First-principles data

TlCdCrBr6 [P312]; HSE06; magnetization M: 0.33 μB/atom
rhombohedral In2B2Al3As7 [R3m]; PBEsol; reflectivity at 589 nm: 36.78 %; refractive index at a wavelength of 589 nm: 3.950; Im(ñ) at 589 nm: 0.700; refractive index at a wavelength of 193 nm: 1.150; Im(ñ) at 193 nm: 2.597
monoclinic ordered Mg3Pd4Sb0.5As0.5 [P2/m], +1% biaxial strain in the (001) plane; r²SCAN; computed band gap: 0.00 eV
WMoS3Se, sheet, -2% uniaxial strain in its plane, at right angles to a shortest lattice vector; mTASK; electron effective mass m*: 0.40 m_e
tetragonal magnesium silver titanium selenide MgAg2TiSe4 [I-4]; HSE06; Debye temperature ΘD from the average sound velocity: 177.2 K
monoclinic Cu2Ba4S5O [C2/m]; r²SCAN (remark: doubtful: it includes the strain energy of another functional's geometry); formation enthalpy: -1.73 eV atom⁻¹
monoclinic C5H4Br2OS2 [C2/c], at 2 GPa; r2SCAN+D3(BJ); computed band gap: 2.50 eV
CaIrFeP2 [I-4m2]; r²SCAN; C33: 118.3 GPa; C44: 91.95 GPa; Poisson's ratio (Voigt–Reuss–Hill average): 0.196; vL (polycrystal): 5.571 km/s; polycrystalline transverse sound velocity: 3.425 km/s; Debye temperature ΘD from the average sound velocity: 455.1 K
La2SbTe [Fd-3m]; PET-MAD-S 1.6 (machine-learned potential); cell volume per atom: 34.6 A^3/atom
cubic ordered Ba0.5Ca0.5Ta0.5Nb0.5O3 [F-43m], +3% uniaxial strain along [001]; PBEsol; cell volume per atom: 13.4 A^3/atom
tetragonal intermetallic WPd6Ga [P4/mmm], +2% biaxial strain in the (100) plane, other dimensions held; PBEsol; density of states N(E) averaged over approximately EF ± 0.2 eV: 0.726 states/eV per atom; energy relative to the unstrained structure: 15.15 meV/atom; ⟨σ∥⟩ (tension positive): 8.302 GPa
tetragonal ordered Ba0.5Ca0.5O [P4/mmm]; r2SCAN+rVV10; cell volume per atom: 17.8 A^3/atom